Computed values

compound; symmetry; case; theory; remark; result; experimental value
TiCo2Al2; I4mm; (100) surface, 11.2 Å film; PBEsol; -; "D(E) averaged from about 0.2 eV below to about 0.2 eV above EF 0.881 states/eV per atom; spin polarization near the Fermi level -6.51 %; largest single-site spin moment (m_max) 1.274 μ_B"; -
(001)-oriented CrB-type strontium monogermanide surface; Cmcm, No. 63; 14.5 Å thick film; HSE06; -; theoretical electronic band gap 0.00 eV; -
ScNaV2O7; C2; -; HSE06; -; "cell length a 7.261 Å; lattice constant b 8.719 Å; c-axis lattice parameter 4.876 Å; D_calc 3.115 g cm⁻³; average distance from each atom to its closest neighbor 1.786 Å; conventional unit cell angle β 103.3 °"; -
Ni6Zn8Ga; R-3; -; PBEsol; -; theoretical electronic band gap 0.00 eV; -
monoclinic Na4Lu4Se5S3; Cm, No. 8; -; PET-OMAD-S (machine-learned potential); -; "isotropic aggregate VS 2.108 km/s; θD from elastic constants 244.3 K"; -
Ti5P3; P63/mcm; -; r2SCAN; -; D(E) averaged from about 0.4 eV below to about 0.4 eV above EF 0.795 states/eV per atom; -
orthorhombic GeSeTe; I2_12_12_1, No. 24; -; HSE06; -; theoretical electronic band gap 1.00 eV; -
(0001)-oriented D024 ZrPt3 surface; P6_3/mmc, No. 194; 11.5 Å thick film; PBEsol; -; D(E) averaged from about 0.2 eV below to about 0.2 eV above EF 0.537 states/eV per atom; -
triclinic Sr2IrPdO6; P-1, No. 2; neutral Li interstitial, relative to the pure elements, supercell of 30 atoms; r2SCAN; -; formation enthalpy -2.71 eV; -
rhombohedral Cd6HgS5Se2; R3m, No. 160; neutral S vacancy (site 3 of 5), relative to the pure elements, supercell of 42 atoms; r2SCAN; -; formation enthalpy 3.13 eV; -
α-molybdenum diboride; -; Lu-on-Mo substitution, with 5.56% lutetium; r2SCAN; -; D(E) averaged from about 0.4 eV below to about 0.4 eV above EF 0.457 states/eV per atom; -
antiperovskite Ti3AlC; -; Ge-on-Ti substitution, substituted fraction x = 1/24; r²SCAN+SOC; -; D(E) averaged from about 0.4 eV below to about 0.4 eV above EF 0.660 states/eV per atom; -
Ni2Ge3O8; C2/m; (100) surface, 4.7 Å film; PBEsol+DMFT; -; "largest long-lived d-shell local moment in the paramagnetic state 1.891 μ_B; max. instantaneous d moment 1.925 μ_B"; -
monoclinic IrSnSe4; C2/m, No. 12; freestanding sheet, 1 ML; rVV10; -; electron work function 5.83 eV; -
tetragonal BaTeSe2; P4mm, No. 99; Bi-on-Se substitution, with 3.12% bismuth; PBEsol; doubtful; D(E) averaged from about 0.4 eV below to about 0.4 eV above EF 0.226 states/eV per atom; -
Nb2O5; P21/m; -; r²SCAN+D3(BJ); -; heat of formation -2.88 eV atom⁻¹; Nb2O5 (phase not stated): formation enthalpy -462.96 kcal/mol, or -2.868 eV/atom (298 K)